Calculated properties

crystal & space group & case & method & remark & result \\
\hline
Zr$_{5}$HfN$_{6}$ & C2/m & +1.5% [010] uniaxial strain & CHGNet 0.3.0 (machine-learned potential) & - & strain energy per atom 1.135 meV per atom; σ$_{uniaxial}$ (tensile > 0) 1.939 GPa \\
ordered Ta$_{0.5}$Nb$_{0.5}$N & P$\bar{6}$ & -0.5% (0001) biaxial strain & DFT (PBE) & - & strain energy per atom 1.160 meV per atom; average of the two in-plane principal stresses (tension taken as positive) -3.227 GPa \\
Pb6SSe2Te3 & C2 & +2.4% biaxial strain in the (100) plane & GFN1-xTB (tight binding) & - & strain energy per atom 7.171 meV per atom; average of the two in-plane principal stresses (tension taken as positive) 1.577 GPa \\
δ-WN & - & +1% (0001) biaxial strain & DFT (PBE) & doubtful & strain energy per atom 3.939 meV per atom \\
AlCuTe$_{2}$ & - & isolated sheet, uniaxial strain of +1.5% in the sheet plane, transverse to the shortest primitive vector & PET-MAD-S 1.6 (machine-learned potential) & - & strain energy per atom 1.212 meV per atom; uniaxial stress (tension positive) 0.677 N/m \\
ordered Ta$_{0.5}$Nb$_{0.5}$C & P4/mmm & +1% (110) biaxial strain & PET-OMat-S (machine-learned potential) & - & strain energy per atom 4.616 meV per atom; average of the two in-plane principal stresses (tension taken as positive) 6.419 GPa \\
Cd2InGa3O8 & R-3m & +2.4% biaxial strain in the (0001) plane, other dimensions held & DFT (PBEsol) & - & strain energy per atom 13.77 meV per atom; average of the two in-plane principal stresses (tension taken as positive) 7.633 GPa \\
ZrSeTe & - & isolated sheet, uniaxial strain of +1.6% in the sheet plane, transverse to the shortest primitive vector & PET-OMat-S (machine-learned potential) & - & strain energy per atom 1.514 meV per atom; uniaxial stress (tension positive) 0.692 N/m \\
ScLiF$_{4}$ & R$\bar{3}$m & +4.5% [0001]/[1$\bar{1}$00] shear strain & DFT (PBE) & - & strain energy per atom 2.499 meV per atom; τ$_{shear}$ 1.587 GPa \\
Sc2InN3 & I4/mmm & -1% biaxial strain in the (001) plane & PET-MAD-S 1.6 (machine-learned potential) & - & strain energy per atom 2.803 meV per atom; average of the two in-plane principal stresses (tension taken as positive) -3.917 GPa \\
Pb2TiSnO6 & Pmm2 & +1% biaxial strain in the (100) plane & MACE-MPA-0 (machine-learned potential) & - & strain energy per atom 1.408 meV per atom; average of the two in-plane principal stresses (tension taken as positive) 1.584 GPa \\
In$_{2}$ScYN$_{4}$ & Pmmm & +2% [001] uniaxial strain & PET-MAD-S 1.6 (machine-learned potential) & - & strain energy per atom 4.903 meV per atom; σ$_{uniaxial}$ (tensile > 0) 6.047 GPa \\